rev-vdW-DF2 gives solid Zr(C11H23N2)(C5Me5)(Me)2 (C11H23N2 has SMILES CCN=C([N-]C(C)(C)C)C(C)(C)C) (molecular crystal, space group P21/c, 4 formula units per primitive cell, an ordered model of a disordered crystal) (remark: this method missed its lab check on differences between like compounds; this functional's sublimation energies depend on the pseudopotentials) a static sublimation energy (no vibrations) of 136.5 kJ/mol, a sublimation enthalpy at 298 K (estimated as the static energy minus 2RT) of 131.5 kJ/mol, an energy to separate the crystal into unrelaxed molecules of 140.2 kJ/mol and an energy change of a free molecule on relaxing from its shape in the crystal of -3.7 kJ/mol. rev-vdW-DF2 gives the sublimation 1/2 Cu2(C7H12N3)2(s) → CuC7H12N3(g) (C7H12N3 has SMILES C1CN=C2[N-]CCCN2C1) (molecular crystal, space group P21/c, 2 formula units per primitive cell) (remark: this method missed its lab check on differences between like compounds; this functional's sublimation energies depend on the pseudopotentials) a static sublimation energy (no vibrations) of 308.1 kJ/mol and a sublimation enthalpy at 298 K of 301.7 kJ/mol. rev-vdW-DF2 gives the sublimation In2(C2H7N2)2(Me)4(s) → In2(C2H7N2)2(Me)4(g) (C2H7N2 has SMILES CN(C)[NH-]) (molecular crystal, space group P-1, 1 formula unit per primitive cell, hypothetical packing copied from the Ga analogue) (remark: this method missed its lab check on differences between like compounds; the real compound may be bridged, and far less volatile; this functional's sublimation energies depend on the pseudopotentials) a static sublimation energy (no vibrations) of 102.5 kJ/mol, a sublimation enthalpy at 298 K of 96.5 kJ/mol, an energy to separate the crystal into unrelaxed molecules of 107.7 kJ/mol and an energy change of a free molecule on relaxing from its shape in the crystal of -5.2 kJ/mol. r2SCAN+rVV10//rev-vdW-DF2 predicts that solid Sn(C12H28NP2Te2)2 (C12H28NP2Te2 has SMILES CC(C)P(=[Te])(N=P([Te-])(C(C)C)C(C)C)C(C)C) (molecular crystal, space group C2/c, 4 formula units per primitive cell) (remark: the same calculation in rev-vdW-DF2 missed its lab check on differences between like compounds) has a static sublimation energy (no vibrations) of 223.8 kJ/mol and a sublimation enthalpy at 298 K (estimated as the static energy minus 2RT) of 218.8 kJ/mol.